RPBE ΔSCF on r²SCAN+rVV10 geometries predicts that a surface Pt atom (bonded to 2 H and 9 Pt; 0.1 Å above the adsorbate-free surface's top heavy atom; one of 2 alike) beside reacted SiH3(NiPr2) (split into C6H14NSi (on Pt) and 3 × H (on Pt)) on Pt(111) (clean surface) (coverage 0.94 per nm²) (remark: its lab check passed, but had no case like this; other products may be lower) has an EB(Pt 4f7/2) (EF = 0, calibrated to one experimental line) of 70.99 eV and a XPS chemical shift of Pt 4f7/2 from the substrate component of -0.08 eV.